{"compound": "LaInS3", "space_group": "Pnma", "method": "r²SCAN shifted to the HSE06 gap", "refractive index at long wavelengths": 2.76, "electronic permittivity": 7.60, "refractive index at 589 nm": 3.04, "birefringence at long wavelengths": 0.055, "birefringence at 589 nm": 0.049, "onset of direct absorption at 1 per μm [eV]": 2.21}
{"compound": "K₂MgF₄", "space_group": "I4/mmm", "experiment": "refractive index = 1.377 (at 589 nm, least principal value)", "method": "r²SCAN shifted to the HSE06 gap", "refractive index at long wavelengths": 1.40, "electronic permittivity": 1.95, "refractive index at 589 nm": 1.40, "birefringence at long wavelengths": 0.001, "birefringence at 589 nm": 0.001, "Abbe number": 120}
{"compound": "Sr₂TeF₂", "space_group": "I4/mmm", "method": "r²SCAN shifted to the HSE06 gap", "refractive index at long wavelengths": 2.06, "electronic permittivity": 4.26, "refractive index at 589 nm": 2.16, "birefringence at long wavelengths": 0.130, "birefringence at 589 nm": 0.176, "Abbe number": 15}
{"compound": "Cs₂NaFeF₆", "space_group": "Fm3̄m", "method": "r²SCAN+U shifted to the HSE06 gap", "refractive index at long wavelengths": 1.54, "electronic permittivity": 2.37, "refractive index at 589 nm": 1.55, "Abbe number": 61, "onset of direct absorption at 1 per μm [eV]": 6.07, "calculated onset above band gap [eV]": 0.76}